Simulation summary

r2SCAN meta-GGA run on Fe3Pt (Immm), (110) surface finished: WF = 4.5 eV
r2SCAN meta-GGA run on ramsdellite titanium(IV) oxide(100) finished: γ_surf = 0.6 J/m² [experiment: TiO2 (rutile, P42/mnm): mean surface energy 2.2 J/m² (anhydrous surface)]
r2SCAN meta-GGA run on Fe2CoNi (Pmmm) finished: magnetic moment per atom = 2.2 μB per atom
HSE06 hybrid DFT run on ZnGa₄ON₄ (P3m1) finished: calculated smallest valence-to-conduction band separation at the same k-point = 2.01 eV, calculated band-gap energy (incl. SOC) = 2.00 eV